DFT results

Within r2SCAN+rVV10, K3BiAs6Se12 [P-3] is found to have a ∂Eg/∂p of -47.4 meV/GPa, a computed change in band gap per unit volumetric strain of 0.85 eV, a computed hydrostatic deformation potential of the lowest direct gap (dE/d ln V) of 0.85 eV and an inverse volume compressibility of 17.8 GPa.
Ba₂Au₆GaGe [Immm] was studied in r2SCAN meta-GGA, where its unscreened Drude plasma energy equals 4.37 eV, its energy of the lowest-lying plasmon equals 10.28 eV, its localised surface plasmon Q factor (−ε1/ε2) for 633 nm light equals 0.45, its solar absorptance αs (opaque) equals 41 %, its visible light transmittance of a 10 nm film equals 40 % and its spectral width of the indefinite-permittivity range equals 0.00 eV.